Computed values

Compound & Space group & Case & Theory & Remark & Result \\
\hline
monoclinic HfIn2Cl2Br4 & C2/m, No. 12 & (001) surface plane, 11.9 Å film & HISS & - & ionization potential (IP) 7.30 eV \\
monoclinic In3SbS6 & P21/m, No. 11 & (010) surface plane, 3.8 Å film & r²SCAN & - & specific surface energy 0.27 J/m^2 \\
tetragonal Ni2RhSc3 & P4/mmm, No. 123 & (101) surface plane, 9.0 Å film & GGA-PBEsol & doubtful & density of states within about 0.2 eV of the Fermi energy 0.669 states/eV per atom \\
orthorhombic IrTiSc & Pnma, No. 62 & (100) surface plane, 9.7 Å film & r²SCAN & - & density of states within about 0.2 eV of the Fermi energy 0.988 states/eV per atom \\
monoclinic Pd3SrSi & C2/m, No. 12 & silver replacing palladium (12-fold site), 1 in 18 & GGA-PBEsol & - & ΔE_sub 0.87 eV \\
rhombohedral BiFe2NaO6 & R3, No. 146 & neutral vacancy on the sodium sublattice, 40-atom cell, from the pure elements & GGA-PBEsol & - & formation energy 3.65 eV \\
Ge3PO4F3 & P1 & neutral F interstitial, 33-atom cell & TPSSh & doubtful & calculated widest band gap in the vicinity of the Fermi level 1.927 eV \\
InBi3Te4 & I4/mmm & (100) surface, 6.4 Å film & HSE & doubtful & density of states within about 0.2 eV of the Fermi energy 0.639 states/eV per atom \\
trigonal Sn2SrTe3 & P-3m1, No. 164 & (11-20) surface plane, 9.0 Å film & HSE & - & calculated bandgap energy 1.68 eV \\
monoclinic Al5In2P2As5 & Cm, No. 8 & - & HSE & - & calculated widest band gap in the vicinity of the Fermi level 1.722 eV; calculated energy gap between occupied and unoccupied states 1.722 eV \\
Mo2CoNi2Si4 & P-3m1 & (10-10) surface, 13.0 Å film & HSEsol & - & density of states within about 0.2 eV of the Fermi energy 0.433 states/eV per atom \\
monoclinic HgCd3MgTe5 & Cm, No. 8 & (010) surface plane, 6.9 Å film & r²SCAN & - & calculated min. direct gap 1.863 eV \\
triclinic Sn2Pb2S3Te & P-1, No. 2 & neutral vacancy on the tin sublattice, 32-atom cell, from the pure elements & SCAN & doubtful: it includes the strain energy of another functional's geometry & formation energy 0.53 eV \\
monoclinic Zn3MgSe2Te2 & Cm, No. 8 & phosphorus replacing tellurium (next to 2 Mg and 2 Zn), 25% P & r²SCAN & - & cell parameter a 14.02 angstrom; length of lattice vector b 4.104 angstrom; c-axis length 7.164 angstrom; average distance from the dopant site to its 4 nearest neighbors 2.392 angstrom; atomic volume change ΔΩ/Ω_0 -4.772 % \\
Suzuki-type FeLi6Cl8 & - & bromine replacing chlorine (6-fold site), 12.5% Br & GGA-PBEsol & doubtful: the average over energy may be far from the value at the Fermi level itself, and can even change the other way & density of states within about 0.4 eV of the Fermi energy 0.280 states/eV per atom \\
monoclinic Al2InN3 & Cc, No. 9 & (010) surface plane, 9.7 Å film & SG4 & - & ionization potential (IP) 5.06 eV \\